Computed values

crystal & symmetry & system & functional & remark & result \\
\hline
SrNiO$_{3}$ & P6$_{3}$mc & (10$\bar{1}$0) slab, d$_{slab}$ = 18.5 Å & LDA+U & - & electron affinity 2.87 eV \\
La3FeAu & C2/m & - & DFT-PBEsol & - & density of states within about 0.2 eV of the Fermi level 1.072 states/eV per atom; spin polarisation near the Fermi level -1.72 %; largest spin moment on one atom 0.789 μB \\
In4GaP2Sb3 & P1 & Al substituting for In (site 1 of 4), 1 in 16 & vdW-DF-C09 & doubtful: it includes the strain energy of another functional's geometry & substitution energy -0.49 eV \\
LaRuSbO$_{6}$ & P312 & - & r2SCAN+D3(BJ) & doubtful: it includes the strain energy of another functional's geometry & formation energy -2.11 eV/atom \\